r²SCAN-D4//ωB97X-D3(BJ) run on the gas-phase dissociation Cu(OH) → Cu + OH (remark: not checked against measurements) finished: 0 K bond dissociation energy = 3.15 eV
scalar-relativistic MP2 run on an isolated pair of neutral Ge and Ba atoms, lowest electronic state found, relative to the separate atoms (remark: not checked against measurements) finished: two-body interaction energy at 1.5 Å separation = 29.06 eV, two-body interaction energy at 1.6 Å separation = 19.45 eV, two-body interaction energy at 1.8 Å separation = 8.304 eV, two-body interaction energy at 2 Å separation = 3.075 eV, two-body interaction energy at 2.2 Å separation = 0.718 eV, two-body interaction energy at 2.4 Å separation = -0.196 eV
HSE06 on r²SCAN geometries run on a-InGaZnO4 (cooling rate 3 K/ps), Zn atom (bonded to 5 O; 2.30 Å from the defect) at interstitial H (charge -1; as a hydroxyl; nearest metals Zn at 2.3 Å, Ga at 2.3 Å, In at 2.5 Å, Ga at 2.8 Å and In at 2.8 Å) (remark: such values missed their lab check; a learned potential made the glass; it may ionize in a larger cell; metals trap two of the electrons, and in HSE06 such forms are almost never as stable as charge +1) finished: ⁶⁷Zn NQCC (C_Q) = -27.1 MHz
rev-vdW-DF2 run on surface-bound CH3CHCHC on (210)-oriented HfSi (silicon termination, axial lengths b < c < a) finished: total net Bader charge summed over the adsorbate atoms = -1.56 e, work-function difference between the surface with and without the adsorbate, one adsorbate per 1.07 nm² = -0.15 eV, ω_max of the adsorbate (harmonic) = 3010 cm⁻¹
optB88-vdW//rev-vdW-DF2 run on the reaction MoHCp(CO)3(g) + 3/4 CH3OH(g) → Mo(s) + CpH(g) + 3/8 CH2CHCCH(g) + 3/2 CO2(g) + 3/4 HCHO(g) (remark: this method missed its lab check, putting depositions too far uphill) finished: ΔEel for the reaction = 1.11 eV, ΔG_rxn (200 °C, each gas at 1 bar) = -0.12 eV, ΔG_rxn (300 °C, each gas at 1 bar) = -0.37 eV, ΔG_rxn (400 °C, each gas at 1 bar) = -0.61 eV
transition-state theory on optB88-vdW//r²SCAN+rVV10 run on a-SiO2 with an OH site density of 4.1 sites/nm², tricarbonyl(1,3-cyclohexadiene)ruthenium adsorbed on a full inhibitor layer of bis(dimethylamino)dimethylsilane (bound by SiMe2(NMe2)2 + H* → SiC4H12N* + C2H7N; 2.1 per nm²), less one molecule per cell,, 1.45 nm² supercell, gas pressure 10 Pa (remark: not checked against measurements; one patch of a glass that a learned potential made; the reference layer relaxed to a lower form; the slab has a lower form; with estimated vibrations) finished: common logarithm of the fraction of sites occupied by the intact molecule at equilibrium at 250 °C, disregarding reactions = -6.0
r²SCAN-D4//PBE0-D3(BJ) run on the gas-phase reaction [ZnHI]2 → 2 ZnHI (remark: not checked against measurements) finished: Δ_dissH(298 K) = 65.9 kJ mol⁻¹
r²SCAN+rVV10 run on otherwise bare GaAs(110), reaction Ga(CH3)2* → GaCH3* + CH3* (decomposition of an adsorbed fragment; the group's CH3 moves to a surface Ga atom that is bonded to its site, and its Ga atom bonds to a surface As atom that is two bonds from its site) at two bonded surface atoms (Ga-CH3 and As-Ga(CH3)2), lateral cell area of 1.35 nm² (remark: not checked against measurements) finished: reaction energy = 0.26 eV
HSE06 hybrid DFT run on O vacancy near the SiO2/GaN interface, polar faces of GaN, 0.7 Å into the amorphous SiO2 from interface 1, the Ga face, (0001), of GaN against SiO2, total charge +2, reaction: H in the O vacancy + H on a nearby anion → the vacancy + H2 (remark: one path at one site in one model; the reactants have a lower arrangement; not checked against measurements) finished: forward reaction barrier = 1.68 eV, reaction energy, ΔE = 0.72 eV
transition-state theory on r²SCAN+rVV10 run on pristine (100) surface of TiN, reaction [C5H7O2]* + Mo(NtBu)2(NMe2)2 → NMe2* + [C5H7O2]Mo(NtBu)2(NMe2)* (Mo(NtBu)2(NMe2)2 = bis(tert-butylimido)bis(dimethylamido)molybdenum) at a full inhibitor layer of acetylacetone (enol) (bound by Hacac → C5H7O2* + ½ H2; 3.4 per nm²), 1.78 nm² supercell, gas pressure 10 Pa (remark: not checked against measurements; from a constrained structure, not a true saddle; its electronic state is in doubt; with estimated vibrations) finished: log10 of the prefactor of the reaction from the adsorbed state in s⁻¹ at 250 °C = 8.6, log k (base 10, k in s⁻¹) for the surface reaction from the adsorbed state at 250 °C = -39.3
HSE06-D3(BJ)//r²SCAN+rVV10 run on amorphous TiO2 with 4.1 OH per nm², reaction [C2H5O]* + HfCl4 → Cl* + [C2H5O]HfCl3 at a full inhibitor layer of ethanol (bound by EtOH + OH* → C2H5O* + H2O; 4.1 per nm²), 1.46 nm² cell (remark: not checked against measurements; one patch of a glass that a learned potential made) finished: reaction energy from the separated reactants to the separated products = -0.08 eV
r²SCAN+rVV10 run on tetragonal (P42/nmc) Hf0.5Zr0.5O2 with La on 6.25% of the cation sites and compensating vacancies on 1.56% of the O sites, clamped to the polar phase's (111) plane at +2% biaxial strain, in its own lowest orientation, one quasi-random Hf15Zr15La2O63 cell (remark: this method missed its lab check; the tetragonal cell is distorted, and is tetragonal only on average) finished: mean static dielectric constant at fixed strain = 39.3, clamped out-of-plane static dielectric constant, with the fourfold axis tilted about 55° from the normal = 34.0, minimum principal value of the static relative permittivity tensor at fixed strain = 21.3, intermediate principal static dielectric constant at constant strain = 38.6, ε_max^S (static, largest principal value) = 57.9
TASK run on dangling bond on an N atom bonded to two Ga and one Al, near Si3N4/polar-Al0.25Ga0.75N interfaces, interface 2 (Si3N4 on N-polar Al0.25Ga0.75N(000-1)), 1.0 Å into the Al0.25Ga0.75N (remark: one site in one model; shallow levels aren't counted; the defect moves or rebonds away from this site) finished: stable charge state at the VBM of Al0.25Ga0.75N = 1 e, q (EF at Al0.25Ga0.75N CBM) = -1 e
r2SCAN meta-GGA run on wurtzite Al0.67Sc0.33N with 8.33% Y on the cation sublattice, (0001) film, in-plane biaxial strain -2%, a single quasi-random Al28Sc16Y4N48 configuration (remark: not checked against measurements) finished: ε⊥^S (static, E ⊥ c) = 9.99, static dielectric constant parallel to c at constant strain, ε∥^S = 12.76
optB88-vdW on rev-vdW-DF2 geometries run on Si(100)-(2×1), with one H on each dimer atom, ordered monolayer of the alkene C8H7F9 (Si-H* + R-CH=CH2 → Si-CH2CH2R*, R = 1H,1H,2H,2H-perfluorohexyl), 3.38 molecules per nm², 2 per cell (remark: this kind of calculation missed its lab check; such changes were mostly too negative) finished: vacuum level shift ΔE_vac on coating, excluding band bending = 0.59 eV
ωB97M-V//r²SCAN+rVV10 run on a-HfO2 with an OH site density of 6.7 sites/nm², reaction Hf(NMe2)4 → HfC8H24N4(H)* (in which the surface's O-H bond parts, with what it took from the surface in brackets; Hf(NMe2)4 = tetrakis(dimethylamido)hafnium) at a full inhibitor layer of 1,3-dimethylimidazol-2-ylidene (bound by IMe + H* → C5H9N2*; 0.8 per nm²), slab cell with a surface area of 1.19 nm² (remark: not checked against measurements; one patch of a glass that a learned potential made; other bonds change too) finished: energy of the adsorbed products relative to the separated reactants = -2.48 eV
r2SCAN meta-GGA run on substitutional C at the Si site near the interface between SiO2 and the polar faces of 4H-SiC, 5.8 Å into the 4H-SiC from interface 1, the Si face, (0001), of 4H-SiC against SiO2, at a site bonded to 4 C, Fermi level at the VBM of 4H-SiC, against graphite and Si (remark: one site in one model; not checked against measurements) finished: ΔEf, charge state +1 = 3.92 eV, ΔEf, charge state 0 = 3.55 eV
optB88-vdW//r²SCAN+rVV10 run on bare C54-TiSi2(001), reaction BuPO3H2 → C4H10O3P* + H* (by C-H scission; BuPO3H2 = butylphosphonic acid), 1.57 nm² cell (remark: not checked against measurements; other bonds change too; the slab has a lower form) finished: energy of the adsorbed products relative to the separated reactants = -1.34 eV
r²SCAN with HSE06 band edges run on m-ZrO2, K in an interstitial position (K_i) (remark: a lower state may be missing; a further charge may be stable) finished: highest stable defect charge state = 1 e, lowest stable charge state = 0.00 e
rev-vdW-DF2 on r²SCAN+rVV10 geometries run on PSG with a cation fraction P/(P + Si) of 1/9 (model Si32P4O74), reaction Si-O + H2 → Si-H + H-O of one molecule with one Si-O bond, single typical site: bond length 1.62 Å, Si under attack with 4 O neighbors, departing O with 2 Si neighbors and a bond angle of 137° (remark: barely checked against measurements; the glass is a bond-switching model; probably about 0.2 eV too low, to judge by coupled cluster on molecules) finished: saddle-point energy (isolated molecule + pristine glass taken as zero) = 2.59 eV, energy barrier relative to the most stable pre-reaction complex at the bond = 2.52 eV
RPBE on rescaled PBEsol geometries run on MoSi2, step along [3-31] on the (110) surface, C11b structure, unreconstructed, one layer high, from the vicinal (3 2 -3) surface with terraces 5.6 Å wide (remark: such dipoles came out smaller than the few measured ones) finished: step dipole moment per repeat unit (positive when it reduces the work function) = -0.082 D
LAK on r²SCAN geometries run on a-InGaZnO (In:Ga:Zn = 3:2:1), O atom (bonded to 3 In and 1 Zn at 2.07 to 2.25 Å), pristine, quenched model 2 (remark: such values missed their lab check; a learned potential made the glass) finished: electric quadrupole coupling constant C_Q of the O-17 nucleus = -2.28 MHz
PBE0-D3(BJ)//ωB97X-D3(BJ) run on free-electron attachment to gas-phase As(NH2) producing the atomic arsenic anion and neutral NH2 (remark: not checked against measurements; a ground state's spin is unsure) finished: thermochemical threshold Eth(0 K) = 1.85 eV
HSE06 hybrid DFT run on interstitial F in a stack of amorphous HfO2 between Pt(111) electrodes, 1.9 Å from the electrode's outer plane at interface 1, 9.9×10¹³ per cm² (remark: one site in one model; only metastable here; run without spin; only its sign was checked against measurements) finished: ΔΦe, positive for increasing effective work function = 0.08 eV